Simulation summary

O_i near the a-Al2O3/a-In3GaZn2O8 interface, d = 1.4 Å from interface 2 (a-Al2O3 side), Al_1O_2 neighbour shell at q = +2, Al_3In_1 at q = -2
functional: HSE06
remark: one site in one model; shallow levels aren't counted; includes a wider rearrangement of the stack
energetically favored charge state with the Fermi level at the top of the valence band of amorphous In3GaZn2O8: 1 e
q(E_F = E_CBM), a-In3GaZn2O8: -2 e